Calculated properties

RbYIn2I6 (R3), neutral I vacancy (2-fold site), 30-atom cell; GGA-PBEsol; net spin magnetisation per cell: 1 μ_B; largest atomic spin magnetic moment: 0.148 μ_B